Simulation summary

Fm-3m Pt(100) on F-43m BN(110) | r2SCAN+rVV10 (remark: this method failed a lab check: work of separation) | W_sep 1.99 J/m²